{"formula": "ScCuO3", "sg": "Pbcm", "xc": "DFT-PBEsol", "lowest photon energy hν with α ≥ 10 μm⁻¹ [eV]": 1.464, "optical reflectance for 589 nm light [%]": 42.86, "index of refraction at 589 nm": 2.813, "extinction coefficient k at 589 nm": 2.270, "index of refraction at 193 nm": 2.328, "extinction coefficient k at 193 nm": 1.348}
{"formula": "monoclinic Cu1 O8 P2 Sr2", "sg": "C2/m, No. 12", "xc": "PBEsol0", "lowest photon energy hν with α ≥ 10 μm⁻¹ [eV]": 5.468, "optical reflectance for 589 nm light [%]": 5.206, "index of refraction at 589 nm": 1.591, "extinction coefficient k at 589 nm": 0.000, "index of refraction at 193 nm": 1.595, "extinction coefficient k at 193 nm": 0.061}
{"formula": "tetragonal bismuth titanate", "case": "at a pressure of 7.5 GPa", "observed": "Bi4Ti3O12 (phase not stated) at ambient pressure: refractive index = 2.6725 (at 589 nm)", "xc": "DFT-HSE06", "remark": "doubtful: the result may have an error that comes from the set-up or the analysis", "lowest photon energy hν with α ≥ 10 μm⁻¹ [eV]": 4.489, "optical reflectance for 589 nm light [%]": 19.59, "index of refraction at 589 nm": 2.588, "index of refraction at 193 nm": 2.626, "extinction coefficient k at 193 nm": 1.949}
{"formula": "orthorhombic Ba2 Bi1 O9 Sc1 Sn2", "sg": "Cmmm, No. 65", "case": "lattice fixed to that of Ba2ScBiPb2O9", "xc": "DFT-r2SCAN", "lowest photon energy hν with α ≥ 10 μm⁻¹ [eV]": 2.920, "optical reflectance for 589 nm light [%]": 18.80, "index of refraction at 589 nm": 2.531, "extinction coefficient k at 589 nm": 0.000, "index of refraction at 193 nm": 1.988, "extinction coefficient k at 193 nm": 1.125}
{"formula": "calcite-type aluminum orthoborate", "sg": "R-3c, No. 167", "xc": "DFT-HSE06", "lowest photon energy hν with α ≥ 10 μm⁻¹ [eV]": 9.251, "optical reflectance for 589 nm light [%]": 6.375, "index of refraction at 589 nm": 1.675, "extinction coefficient k at 589 nm": 0.000}
{"formula": "tetragonal carbon tetrachloride (CCl4)", "sg": "I-42m, No. 121", "xc": "r2SCAN+D3(BJ)", "lowest photon energy hν with α ≥ 10 μm⁻¹ [eV]": 5.980, "optical reflectance for 589 nm light [%]": 7.817, "index of refraction at 589 nm": 1.776, "extinction coefficient k at 589 nm": 0.000, "index of refraction at 193 nm": 2.233, "extinction coefficient k at 193 nm": 0.316}
{"formula": "rhombohedral In1 Mg2 O6 Sb1", "sg": "R3, No. 146", "xc": "DFT-PBEsol", "lowest photon energy hν with α ≥ 10 μm⁻¹ [eV]": 3.438, "optical reflectance for 589 nm light [%]": 13.44, "index of refraction at 589 nm": 2.157, "extinction coefficient k at 589 nm": 0.000, "index of refraction at 193 nm": 2.006, "extinction coefficient k at 193 nm": 0.716}
{"formula": "YLuH2O2S2", "sg": "Pm", "xc": "DFT-PBEsol", "lowest photon energy hν with α ≥ 10 μm⁻¹ [eV]": 3.530, "optical reflectance for 589 nm light [%]": 18.74, "index of refraction at 589 nm": 2.527, "extinction coefficient k at 589 nm": 0.000, "index of refraction at 193 nm": 2.164, "extinction coefficient k at 193 nm": 1.448}